Calculated properties

formula & symmetry & case & theory & remark & result \\
\hline
2H-WS$_2$ (P63/mmc) substitutionally doped with chlorine to 7.7×10²⁰ cm⁻³ (2.08% of the sulfur sites) & - & layered bulk, q = 0 dopants in a periodic supercell, cell fixed at the host r2SCAN+rVV10 lattice, dopant site 3m, spin-orbit coupling not included & TASK on r2SCAN+rVV10 geometries & not checked against measurements; another form is close in energy, and other methods may prefer it; its carriers are neither clearly free nor bound; the conduction band edge is ill-defined & shift on doping of the fourth-lowest level into which the conduction band edge splits (majority spin) -0.009 eV; spectral weight of the fourth-lowest level into which the conduction band edge splits (majority spin) 21 %; shift on doping of the fifth-lowest level into which the conduction band edge splits (majority spin) 0.032 eV; spectral weight of the fifth-lowest level into which the conduction band edge splits (majority spin) 13 % \\
sublimation 1/2 Ga2(C7H16NO2)2(Me)4(s) → GaC9H22NO2(g) (C7H16NO2 has SMILES COCCNCC(C)(C)[O-]) & - & molecular solid, space group: P$\bar{1}$, formula units per primitive cell: 2, packing: hypothetical, from the Al analog & rev-vdW-DF2 & this method missed its lab check on differences between like compounds; this functional's sublimation energies depend on the pseudopotentials & static sublimation energy (no vibrations) 117.6 kJ/mol; sublimation enthalpy at 298 K (estimated as the static energy minus 2RT) 112.6 kJ/mol \\
wurtzite ZnO & P63mc & Cu on Zn's site next to S on O's site, charge +1, spin 1, about Cs symmetry, nucleus: Cu with 3 O at 1.88 to 1.90 Å and 1 S at 2.24 Å, part of the defect and with the most spin & HSE06 hybrid DFT & - & net spin on the atom (in its Voronoi cell) 0.895 electrons; net s spin on the atom (in its PAW sphere) -0.007 electrons; net p spin on the atom (in its PAW sphere) 0.017 electrons; net d spin on the atom (in its PAW sphere) 0.864 electrons \\
clean TiN(100) & - & O atom (in C4H10O3P; bonded to P, and to Ti of the surface; one of 2 alike) of reacted BuPO3H2 (split into C4H10O3P (on Ti) and H (on Ti)), adsorbed at a surface density of 0.56 × 10¹⁴ per cm² & r2SCAN ΔSCF on r2SCAN+rVV10 geometries & not checked against measurements; other products may be lower & core-level O 1s binding-energy shift (relative to O bonded to P in gaseous BuPO3H2, after adding the adsorbate-free surface's work function) -2.47 eV; initial-state part of the O 1s shift (relative to O bonded to P in gaseous BuPO3H2, after adding the adsorbate-free surface's work function) -0.04 eV; final-state (screening) part of the O 1s shift (relative to O bonded to P in gaseous BuPO3H2, after adding the adsorbate-free surface's work function) -2.43 eV \\
amorphous-phase Hf$_2$Si$_2$O$_5$N$_2$ & - & reaction Si-O + H2 → Si-H + H-O of one molecule with one Si-O bond, molecule in place ahead of cleavage of one typical 1.63 Å bond, between the attacked Si center with 1 O and 3 N ligands and a leaving O shared by 2 Si at an angle of 132 degrees & r2SCAN+rVV10 & a learned potential made the glass & Bader charge of the attacked Si 3.12 e; Bader charge of the leaving O -1.64 e; Bader charge of the molecule's attacking H 0.07 e; Bader charge of the transferred H -0.08 e \\
Ge4SeS3 & P-1 & Ca on Ge's site, an ordered alloy, on the 2i site with 3 S neighbours at a mean 2.44 Å, with the pure elements as reservoirs & r2SCAN+rVV10 with HSE06 band edges & not checked against measurements & formation energy with Fermi level in mid gap -3.80 eV; most stable charge with Fermi level in mid gap 0.00 e \\
oxygen vacancy near the a-Y$_2$O$_3$/a-SiO$_2$ interface & - & 5.3 Å into a-Y$_2$O$_3$ from interface 1, 3 Y neighbors, E$_F$ = E$_{VBM}$(a-Y$_2$O$_3$), O$_2$ molecule reference & HSE06 hybrid DFT & one site in one model; a lower structure may be missing; not checked against measurements & formation energy (charge +2) -1.36 eV \\
a-HfO$_2$-coated a-Al$_2$O$_3$ & - & Al atom (bonded to 4 O at 1.81 to 2.06 Å; 1.7 Å from the defect's centre; at the interface) at an O vacancy (charge -2; 0.5 Å into the amorphous HfO2 from the interface) in a stack & PBEsol ΔSCF on HSE06 geometries & atoms' shifts narrowly missed their lab check; one small model of the interface; includes a wider rearrangement of the stack; the frozen core made Al's shifts 12% off in test molecules & core-level Al 2p binding-energy shift (relative to the same atom without the defect) -1.16 eV; initial-state part of the Al 2p shift (relative to the same atom without the defect) -0.44 eV; final-state (screening) part of the Al 2p shift (relative to the same atom without the defect) -0.72 eV \\
cubic SrTiO3 & Pm-3m & Ir on Sr's site, in the growth that favours it most, with chemical potentials relative to the elements of 0 eV for Ir and -5.83 eV for Sr & r2SCAN with HSE06 band edges & an unsure finite-size correction; not checked against measurements & formation energy with Fermi level at valence band top (charge +5) -3.90 eV \\
Si$_3$H$_8$* + I* → SiH$_3$SiH$_2$SiH$_2$* + HI* on the Si-terminated HfSi(210) surface (b < c < a) & - & - & rev-vdW-DF2 & this method missed its lab check; an adsorbate has partly split & activation barrier from the separately adsorbed reactants 1.17 eV \\
added Be atom in a-SiN:H (H content 20 at.%) & - & q = +1, midgap Fermi level, mean over the most stable site in each supercell & r2SCAN meta-GGA & not checked against measurements; the glass is a bond-switching model; an electronic state is unsure; the glass settled further in some cells; the guest binds to a flaw of the glass in some cells & solution energy (against bulk Be) 0.22 eV; solution energy (against a free Be atom) -3.58 eV \\
CoAl & Pm$\bar{3}$m, cubic & interstitial helium diffusion & RPBE + harmonic transition-state theory on rescaled r2SCAN geometries and vibrations & not checked against measurements; run without spin, though r2SCAN would give the crystal moments; the barrier differs much at the rougher settings that chose the path; most of the impurity would be trapped at vacancies, so a measured diffusivity would be lower & log10 of the diffusivity in m²/s (100 °C) -8.8; log10 of the diffusivity in m²/s (400 °C) -7.5; log10 of the diffusivity in m²/s (800 °C) -7.0; activation energy of diffusion (Arrhenius slope at 400 °C) 0.21 eV; log10 of the diffusion prefactor D0 in m²/s (400 °C) -6.0 \\
Ge on Si's site near the interface of SiO2 on Si0.5Ge0.5(001) strained to Si & - & d = 3.0 Å from interface 1 into a-SiO$_2$, local coordination 4 × O & HSE06 hybrid DFT & one site in one model & net spin moment (charge state 0) 0.00 μB; length of the Ge atom's shortest bond, to O (charge state 0) 1.718 Å; intrinsic atomic orbital (IAO) charge of the Ge atom (charge state 0) 1.71 e \\
amorphous In-Ga-Zn oxide (In:Ga:Zn = 3:2:1) & - & Ga atom (neighbours O at 1.84, 1.92, 2.00 and 2.02 Å; H at 1.75 Å; nearest metal In at 3.04 Å; 1.75 Å from the defect) at an O vacancy holding one H (charge +1; as H on metal; the missing O was bonded to 2 In and 1 Ga; nearest metals Ga at 1.8 Å, In at 2.2 Å, In at 2.3 Å, In at 3.6 Å and Ga at 3.7 Å) & HSE06 ΔSCF on r2SCAN geometries & not checked against measurements; a learned potential made the glass; without the cell's charged background, about 0.2 eV higher per unit of positive charge & core-level Ga 2p binding-energy shift (relative to its element's mean in the defect-free film) -0.09 eV \\
B-Nb$_2$O$_5$ & C2/c, monoclinic & bromine atom occupying an oxygen lattice site, occupying the 4e lattice site, which has 2 niobium nearest neighbours at 1.93 Å on average, grown to best favour this defect, with bromine and oxygen chemical potentials of -1.08 eV and -3.19 eV measured from their elemental values & r2SCAN with HSE06 band edges & an unsure finite-size correction; not checked against measurements & formation energy with Fermi level at valence band top (charge +7) -8.72 eV; formation energy with Fermi level at valence band top (charge +5) -5.67 eV \\
tetragonal rutile SnO$_2$ & - & fluorine atom occupying an oxygen lattice site next to a gallium atom occupying a tin lattice site, charge +1, spin 1/2, about Cs symmetry, nucleus: Ga with 5 O at 1.89 to 2.18 Å, part of the defect, 2.18 Å from the atom with the most spin & HSE06 hybrid DFT & the isotropic part lacks core polarization & principal ⁶⁹Ga hyperfine value (smallest in size) -31.8 MHz; principal ⁶⁹Ga hyperfine value (middle in size) -33.5 MHz; principal ⁶⁹Ga hyperfine value (largest in size) -35.4 MHz \\
TaP & I41md & free-standing 0.57 nm thick (001) film, 4 atomic layers, unlike faces with the top one Ta-terminated, with 9 O atoms/nm² adsorbed in an ordered layer on the top face & r2SCAN meta-GGA & this method missed its lab check on elements' work functions & work function (mean of the top and bottom faces) 5.39 eV \\
bare a-Al$_2$O$_3$ & - & C atom (bonded to 3 H and C) of intact adsorbed EtOH, adsorbed at a surface density of 0.90 × 10¹⁴ per cm² & r2SCAN+rVV10 & one small patch, and a learned potential made the glass; at best metastable, as a reacted form is lower & bond length C-H 1.09 Å; bond length C-C 1.51 Å; height above the adsorbate-free surface's top heavy atom 1.6 Å \\
H-terminated Ge(100)-(2×1) with one H per dimer atom & - & reaction Ge-H* + Zr(NMe2)4 → Ge-Zr(NMe2)3* + HNMe2 (ligand exchange on a hydrogen-ended surface), lateral cell area of 1.28 nm² & transition-state theory on rev-vdW-DF2//r2SCAN+rVV10 & not checked against measurements & log10 of the rate constant of crossing the barrier in s⁻¹ (from the adsorbed state, 100 °C) 10.6; log10 of the rate constant of crossing the barrier in s⁻¹ (from the adsorbed state, 200 °C) 11.1; log10 of the rate constant of crossing the barrier in s⁻¹ (from the adsorbed state, 300 °C) 11.4; log10 of the rate constant of crossing the barrier in s⁻¹ (from the adsorbed state, 400 °C) 11.5 \\
amorphous Ga2O3 & - & O atom (of a hydroxyl; neighbours Ga at 1.88 Å (which has 4 O), Ga at 1.96 Å (6 O); H at 0.978 Å; 0.98 Å from the defect) at interstitial H (charge +1; as a hydroxyl; nearest metals Ga at 2.4 Å, Ga at 2.5 Å, Ga at 2.5 Å, Ga at 2.6 Å and Ga at 3.0 Å), 1 eV broadening, energy scale calibrated to ZnO's measured peak & r2SCAN with a full core hole & not checked against measurements; a learned potential made the glass & peak cross-section of the O K-edge absorption (1st of 2 peaks) 1.43 Mb; peak cross-section of the O K-edge absorption (2nd of 2 peaks) 1.00 Mb \\
reaction Co(tmeda)Cl2* → Co(CH3N(CH2)CH2CH2N(CH3)CH3)Cl2* + H* on Si-terminated CoSi2(111) precovered with 2.7 N(CH3)2 per nm² & - & 1.49 nm² cell, tmeda: tetramethylethylenediamine & harmonic transition-state theory on rev-vdW-DF2 & this method missed its lab check on clean surfaces' barriers; may be too fast, as any rise to the separated fragments isn't counted; further bonds break past the saddle & log10 of the reaction probability per collision from the gas (300 °C, if the layer doesn't block it) -7.8 \\
NbC & Fm$\bar{3}$m, cubic & Ag impurity, chemical potentials bounded by the elemental phases or spontaneous vacancy formation, competing compounds not considered & optB86b-vdW on r2SCAN geometries & not checked against measurements; this route is in doubt & equilibrium activation energy of diffusion as an interstitial, from its most stable site (Nb-rich) 7.48 eV; equilibrium activation energy of diffusion as an interstitial, from its most stable site (C-rich) 7.46 eV \\
a-InGaO (In:Ga = 2:1) & - & Ga atom (neighbours O at 1.81, 1.82 and 1.89 Å; H at 1.65 Å; nearest metal In at 3.30 Å; 1.65 Å from the defect) at an O vacancy holding two H (charge 0; as two H on metals; the missing O was bonded to 2 In and 1 Ga; nearest metals Ga at 1.9 Å, In at 2.0 Å, In at 2.1 Å, In at 3.4 Å and In at 3.8 Å) & r2SCAN meta-GGA & not checked against measurements; a learned potential made the glass; the structure isn't a minimum in HSE06; includes a lasting rearrangement of the glass; with the core hole its sign may differ & initial-state Ga 1s binding-energy shift (relative to its element's mean in the defect-free film) -0.03 eV; initial-state Ga 1s binding-energy shift (relative to the same atom without the defect) -0.06 eV \\
(CH$_3$)$_3$CNH$_2$ adsorbed on the (111) face of iridium with an existing adlayer of 3.1 acac/nm² & - & 1.61 nm² cell, acac: acetylacetonate & optB88-vdW//rev-vdW-DF2 & the same calculation in rev-vdW-DF2 missed its lab check on clean surfaces; the layer rearranges into a higher form than its reference, and a lower one may exist; the layer has a lower arrangement that the search missed; the search may have missed a lower arrangement of the layer & adsorption energy (negative if bound) -0.44 eV \\
SiBrI* on Si-terminated ZrSi$_2$(021) (c < a < b) & - & - & r2SCAN+rVV10//rev-vdW-DF2 & the same calculation in rev-vdW-DF2 missed its lab check & formation energy (against HBr(g), SiH4(g), HI(g) and H2(g)) -2.71 eV \\
clean Cu$_2$O(111) & - & surface O atom (bonded to 2 Cu, and to Si of the adsorbate; 0.8 Å above the adsorbate-free surface's top heavy atom) beside reacted trisilylamine (split into H8NSi3 (on Cu and O) and H (on Cu)), adsorbed at a surface density of 0.81 × 10¹⁴ per cm² & r2SCAN on r2SCAN+rVV10 geometries & another termination may be more stable; the surface is metastable, as it has a lower form; other products may be lower & Bader charge of O (ground state) -1.42 e; Bader charge of O (with the core hole, counting its charge) -0.86 e \\
PbZr$_{0.5}$Ti$_{0.5}$O$_3$(001) thin-film capacitor (polar tetragonal P4mm phase) with Ir-terminated IrAl(001) electrodes at zero bias (short circuit) & - & 16 cation planes thick, ending in (Zr,Ti)O2 below and PbO above, ordered alloy, CsCl-type IrAl strained to fit the film, abrupt single-domain model, polarized away from the top interface, planes counted from the interface that the polarization points away from & r2SCAN+rVV10 & not checked against measurements; the electrode is strained by up to 5.7% & density of states at the Fermi level in cation plane 1 0.17 per eV per cation; density of states at the Fermi level in cation plane 2 0.033 per eV per cation; density of states at the Fermi level in cation plane 3 0.0088 per eV per cation; density of states at the Fermi level in cation plane 4 0.0012 per eV per cation; density of states at the Fermi level in cation plane 5 0.00060 per eV per cation; density of states at the Fermi level in cation plane 6 4.5e-05 per eV per cation \\
bare GaAs(001)-β2(2×4) & - & reaction InCl(g) → InCl* (adsorption of a growth species), lateral cell area of 2.55 nm² & ωB97M-V//r2SCAN+rVV10 & not checked against measurements & adsorption energy (negative if bound) -1.50 eV \\
Cu on Rh(111)-supported pseudomorphic bilayer Co (one adatom) & - & - & DFT (PBEsol) & the same calculation in r2SCAN+rVV10 missed its lab check on metal adatoms; the adatom is metastable, as it's lower once it enters or rearranges the surface; the added element's arrangement is assumed & adsorption energy from the free atom (negative if bound) -3.373 eV \\
[Y(C$_4$H$_5$O$_6$)(H$_2$O)$_6$]²⁺ in aqueous solution & - & dodecahedral, singlet, ligand bound by 1 alcohol OH and 1 carboxyl O, protonated at alcohol O, carboxyl O and coordinated alcohol O; ligand, in any protonation state: L-tartrate & ωB97M-V/SMD//B3LYP-D4 with 12 explicit outer waters & - & total intrinsic atomic orbital charge on the outer waters 0.51 e \\
short-circuited MoSi$_2$(001)/HfO$_2$(001)/MoSi$_2$(001) capacitor with a ferroelectric Pca2_1 film and Si-terminated electrodes & - & 8 cation planes thick, tetragonal MoSi2 strained to fit the film, abrupt single-domain model, polarization counted from cubic fluorite, polarized from bottom to top, with one O moved from the film's outermost layer into the electrode at the bottom interface, one per 52 Å², neutral cell, planes counted from the interface that the polarization points away from & r2SCAN+rVV10 & not checked against measurements & mean cation Bader charge in cation plane 1 2.50 e; mean cation Bader charge in cation plane 2 2.65 e; mean cation Bader charge in cation plane 3 2.65 e; mean cation Bader charge in cation plane 4 2.66 e; mean cation Bader charge in cation plane 5 2.66 e; mean cation Bader charge in cation plane 6 2.66 e \\
single interstitial Ni atom in a-ZrO$_2$ & - & q = +2, midgap Fermi level, mean over the most stable site in each supercell & r2SCAN meta-GGA & not checked against measurements; a learned potential made the glass & solution energy (against bulk Ni) -0.19 eV; solution energy (against a free Ni atom) -4.78 eV \\